Task: estimate the r2SCAN+rVV10 result for Mg substituting for Al at the 180° domain wall on (21-30) in wurtzite AlN (IDB* inversion domain boundary, kinks every 2½ unit cells, wall step by motion of these kinks, defect charge -1, 1 defect per 123 Å² of wall) (remark: not checked against measurements; uncorrected for its images' field, which can attract the wall).
Answer: domain-wall step barrier through the defect, easier direction 1.215 eV, barrier to the wall stepping through the defect in the less favourable direction 1.223 eV, highest overall energy barrier for domain-wall motion past the defect in the easier direction 1.588 eV and highest overall energy barrier for domain-wall motion past the defect in the harder direction 1.623 eV